cubic lithium oxide in Fm-3m (at 2 GPa) was studied in GGA-PBEsol (remark: doubtful), where its average κL at 300 K (isotopically pure) equals 26.18 W/(m·K).